Calculated properties

MgLiBi (F-43m) by DFT (PBEsol) -> density of electronic states g(E) within roughly 0.2 eV on either side of the Fermi level 0.247 states/eV per atom, mean Fermi velocity ⟨vF⟩ 6.543 10⁵ m/s
La2Ni2Ga3Al (Cmmm), (100) slab, t_film = 6.4 Å by DFT (r2SCAN) -> density of electronic states g(E) within roughly 0.2 eV on either side of the Fermi level 0.833 states/eV per atom
bcc elemental iron, (111) slab, t_film = 8.1 Å by DFT (PBEsol) (remark: doubtful) -> density of electronic states g(E) within roughly 0.2 eV on either side of the Fermi level 1.185 states/eV per atom
Al2Cu (Cmcm), (010) surface, 11.7 Å film by r2SCAN+D3(BJ)-ATM (remark: doubtful) -> density of electronic states g(E) within roughly 0.2 eV on either side of the Fermi level 0.364 states/eV per atom
WPb2 (P6222), (0001) surface, 10.2 Å film by DFT (PBE) -> density of electronic states g(E) within roughly 0.2 eV on either side of the Fermi level 0.905 states/eV per atom
ThRhGa (P-62m) by DFT (r2SCAN) -> density of electronic states g(E) within roughly 0.2 eV on either side of the Fermi level 0.599 states/eV per atom
nickel trialuminide (NiAl3) (R-3m), (11-20) slab, t_film = 8.6 Å by r2SCAN+rVV10 -> density of electronic states g(E) within roughly 0.2 eV on either side of the Fermi level 0.424 states/eV per atom
Zn3SiSe (P3m1), freestanding sheet, 2 layers thick by DFT-LDA -> density of electronic states g(E) within roughly 0.2 eV on either side of the Fermi level 0.188 states/eV per atom
ZrTa2C3 (P-3m1), (10-10) slab, t_film = 8.3 Å by DFT (PBEsol) -> density of electronic states g(E) within roughly 0.2 eV on either side of the Fermi level 0.337 states/eV per atom
RhAl3 (Pm-3m) by WC -> density of electronic states g(E) within roughly 0.2 eV on either side of the Fermi level 0.313 states/eV per atom, mean Fermi velocity ⟨vF⟩ 6.161 10⁵ m/s
Pd, (111) film, about 13 Å thick, with Au for the outermost Pd by DFT (PBE) -> density of electronic states g(E) within roughly 0.2 eV on either side of the Fermi level 1.333 states/eV per atom
MoIr3 (Pm-3m), (111) slab, t_film = 4.4 Å by DFT (PBEsol) -> density of electronic states g(E) within roughly 0.2 eV on either side of the Fermi level 1.017 states/eV per atom
B2 TiFe, (110) slab, t_film = 12.4 Å by r2SCAN+rVV10 -> density of electronic states g(E) within roughly 0.2 eV on either side of the Fermi level 0.578 states/eV per atom
ZrTiSi2 (Pmn2_1) by DFT-LDA -> density of electronic states g(E) within roughly 0.2 eV on either side of the Fermi level 0.295 states/eV per atom
Nb3Te4 (P6_3/m), (0001) slab, t_film = 9.1 Å by DFT (PBE) -> density of electronic states g(E) within roughly 0.2 eV on either side of the Fermi level 0.817 states/eV per atom
L12 LaSn3 (Pm-3m), (111) surface, 13.7 Å film by DFT (PBEsol) (remark: doubtful) -> density of electronic states g(E) within roughly 0.2 eV on either side of the Fermi level 0.539 states/eV per atom